polar orthorhombic (Pca21) Hf0.5Zr0.5O2, (001) film at -3% biaxial strain, one quasi-random Hf16Zr16O64 cell, uniform polarization reversal through the tetragonal structure; DFT-PBEsol (remark: the same calculation in r2SCAN+rVV10 missed its lab check; real films switch at far lower fields); ideal coercive field from the steepest point of the switching energy profile, forward: 15.4 MV/cm; intrinsic coercive field from the maximum slope of the switching path, backward: 15.4 MV/cm
clean W(110) surface, tricarbonyl(cycloheptatriene)molybdenum adsorbed on a full inhibitor layer of bis(dimethylamino)dimethylsilane (bound by SiMe2(NMe2)2 → SiC4H12N* + C2H6N*; 1.3 per nm²), 1.48 nm² cell; transition-state theory on r2SCAN+rVV10 (remark: not checked against measurements; it binds more strongly between the inhibitors; with estimated vibrations); Arrhenius desorption activation energy of the intact molecule at 250 °C: 0.51 eV; lg(A/s⁻¹) for desorption of the undissociated molecule, T = 250 °C: 17.9; lg(k_des/s⁻¹), molecular desorption, T = 150 °C: 11.8; lg(k_des/s⁻¹), molecular desorption, T = 250 °C: 13.0
Ru [P63/mmc], free-standing 1.22 nm thick (11-20) film, 9 atomic layers; DFT-r2SCAN (remark: not checked against measurements; magnetic here, unlike the bulk, perhaps spuriously); excess energy with respect to bulk at 0 K: 0.494 eV per atom; excess energy normalized by the nominal surface area at 0 K: 3.56 J/m2
beta-Si3N4 [P63/m], Ta on Si's site, net spin 0 μB at charge +1 and 1 μB at charge 0; HISS (remark: such values missed their lab check); Franck–Condon energy EFC in final charge state +1, from the ground-state geometry of initial charge state 0: 0.80 eV; Huang-Rhys parameter for charge state +1, from the relaxed geometry of charge state 0: 16; effective harmonic phonon energy of the q = +1 potential energy curve in the +1/0 configuration coordinate diagram: 42 meV; Franck–Condon energy EFC in final charge state 0, from the ground-state geometry of initial charge state +1: 0.77 eV; Huang-Rhys parameter for charge state 0, from the relaxed geometry of charge state +1: 16; effective harmonic phonon energy of the q = 0 potential energy curve in the +1/0 configuration coordinate diagram: 40 meV
monoclinic zirconia, Sc-on-Zr substitution; DFT-HSE06 (remark: this charge state isn't settled); r_min(Sc–O), charge state q = +3: 2.04 angstrom; off-centre displacement of the Sc atom at charge +3: 0.33 angstrom; r_min(Sc–O), charge state q = +2: 2.04 angstrom; off-centre displacement of the Sc atom at charge +2: 0.35 angstrom; r_min(Sc–O), charge state q = +1: 2.07 angstrom; off-centre displacement of the Sc atom at charge +1: 0.21 angstrom
gas-phase reaction Ge(NiPr2)4 → Ge(NHiPr)(NiPr2)3 + propene; PBE0-D3(BJ) (remark: not checked against measurements); reaction enthalpy change, ΔH_rxn (298 K): 20.5 kJ mol⁻¹; ΔS(298 K, 1 bar) for the reaction: 229 J/(mol K)
reaction TiCpCl3* + SiI3* → TiCpCl2* + SiClI3* on Si-terminated C54-TiSi2(111); harmonic transition-state theory on rev-vdW-DF2 (remark: this method missed its lab check on barriers; DFT didn't follow the whole path; further bonds break past the saddle); log10 of the forward rate coefficient in s⁻¹ per surface site at 200 °C, for unit coverages of the reactants: 3.3; log10 of the forward rate coefficient in s⁻¹ per surface site at 300 °C, for unit coverages of the reactants: 4.7; log10 of the forward rate coefficient in s⁻¹ per surface site at 400 °C, for unit coverages of the reactants: 5.7; lg(k_rev/s⁻¹) at 300 °C, site-normalised, unit coverages: 11.3
α-Ga2O3 [R-3c], Mo on Ga's site, charge +3, no free-carrier scattering, averaged over directions; r2SCAN + T-matrix and Boltzmann transport (remark: this method missed its lab check on dopants that give free carriers; the defect's scattering is probably a little low; the change in the bonds probably reaches beyond the atoms calculated); lattice thermal conductivity at 300 K for a defect concentration of 1 × 10¹⁷ cm⁻³: 16.3 W/m-K; lattice thermal conductivity at 300 K for a defect concentration of 1 × 10¹⁸ cm⁻³: 16.3 W/m-K; lattice thermal conductivity κl (300 K, 1e19 defects/cm³): 15.9 W/m-K; κL at 300 K with 1 × 10²⁰ defects/cm³: 13.4 W/m-K; kL (300 K, defect conc. 1e21 cm⁻³): 7.58 W/m-K
Al vacancy on Al-terminated L12 Al3Sc(210), ideal cut, lowest-energy termination; DFT-r2SCAN (remark: not checked against measurements; its lowest form is 2 × Al vacancy plus Al adatom; a lower form of the defect may exist; uses lower magnetic states in which it wasn't relaxed; this ideal face wouldn't be stable in equilibrium); Vineyard attempt frequency along [001]: 28 THz; absolute value of the imaginary vibrational frequency at the transition state, along [001]: 1.3 THz
(10-10) surface of fluorinated wurtzite-type ZnO, 11.9 F atoms/nm², reaction Zn* + F* + HBr(g) → ZnBr* + HF(g) at a top Zn atom (originally bonded to 4 F and 1 O), 1.34 nm² cell; ωB97M-V//r2SCAN+rVV10 (remark: not checked against measurements; the surface is metastable, as it has a lower form); reaction energy of the ligand's uptake: -0.76 eV
aluminum phosphide [F-43m], 90° Shockley partials, Burgers vector 1/6⟨112⟩, line along ⟨110⟩, glide plane (111), core structure: glide set, with the double-period reconstruction, dipole array with cores 19 Å apart; DFT-r2SCAN (remark: not checked against measurements); shortest Al–P bond in the Al dislocation core: 2.32 angstrom; maximum Al–P bond length at the Al core: 2.50 angstrom; length of the shortest aluminum-aluminum bond at the Al core: 2.57 angstrom; longest Al–Al bond length in the Al dislocation core: 2.58 angstrom
amorphous Al2O3 with 7.2×10¹⁴ OH/cm², reaction O-H* + Mo(PhEt)2 → O-Mo(PhEt)(PhEt·H)* (Mo(PhEt)2 = bis(ethylbenzene)molybdenum) at a full inhibitor layer of (dimethylamino)trimethylsilane (bound by SiMe3(NMe2) + H* → SiC3H9* + C2H7N; 2.7 per nm²), 1.11 nm² cell, gas at 10 Pa; transition-state theory on optB88-vdW//r2SCAN+rVV10 (remark: not checked against measurements; a spectator ligand has slipped on or left its metal; one patch of a glass that a learned potential made; the slab has a lower form; with estimated vibrations); log10 of the backward rate constant (s⁻¹) at 250 °C: 4.8